First-principles data

Crystal & Symmetry & Theory & Remark & Result \\
\hline
orthorhombic Ti$_{3}$Fe$_{5}$RuSi$_{3}$ & Imm2, no. 44 & DFT-HSE06 & - & computed electronic band gap 1.7 eV \\
rhombohedral Bi$_{2}$ScAlO$_{6}$ & R3, no. 146 & DFT-r2SCAN & doubtful: it includes the strain energy of another functional's geometry & energy of mixing ΔE$_{mix}$ (reference states: BiAlO$_{3}$ and BiScO$_{3}$, both in space group R3c) 10.31 meV atom⁻¹ \\